DFT results

[HSE06+D3] ordered Hf0.5Ti0.5S2 (No. 12), freestanding sheet, 3-layer: computed band gap = 1.19 eV
[GGA-PBEsol] Sc6MnGa5(001) surface (No. 71), film thickness 6.9 Å: work function = 4.12 eV
[LAK] Ti6Rh7Al16 (Fm-3m): density of states within about 0.4 eV of the Fermi level = 0.525 states/eV per atom
[BEEF-vdW] PdNi2Ag3In9 (No. 156), Zn_Ag center (site 3 of 3), sublattice concentration 1/9: density of states within about 0.4 eV of the Fermi level = 0.375 states/eV per atom
[GGA-PBEsol] MgSc2Al9 (P4/mmm), neutral Sc-on-Mg antisite, 48-atom cell: density of states within about 0.4 eV of the Fermi level = 0.373 states/eV per atom
[r2SCAN+D3(BJ)] In2S3 (Pbam), Br substituting for S (site 2 of 3), 1 in 24 (remark: doubtful): substitution energy = 0.73 eV
[HSE] W3B2(101) surface (No. 127), film thickness 7.0 Å: density of states within about 0.2 eV of the Fermi level = 0.421 states/eV per atom
[GGA-PBEsol] Ca6Pt5Au(001) surface (No. 71), film thickness 14.7 Å: density of states within about 0.2 eV of the Fermi level = 0.208 states/eV per atom
[mTASK] K3Na3AsP2H3 (No. 146): hole mass (harmonic mean over directions) = 1.379 m_e
[GGA-PBEsol] SnGe4SSe4 (No. 8): lattice constant a = 6.955 Å, lattice constant b = 3.941 Å, lattice constant c = 16.36 Å, density = 5.650 g/cm³, mean distance to the nearest neighbour = 2.645 Å, mean distance from Se to its 3 nearest neighbours = 2.682 Å
[r²SCAN] Ag3Cu (No. 187), Zn_Cu center, sublattice concentration 1/9 (remark: doubtful: the k-mesh, or the interpolation on it, may be too coarse): lattice constant a = 2.851 Å, lattice constant c = 9.116 Å
[HSE] Rb4PbBr6 (No. 167): computed widest gap near the Fermi level = 4.818 eV, computed gap between filled and empty levels = 4.818 eV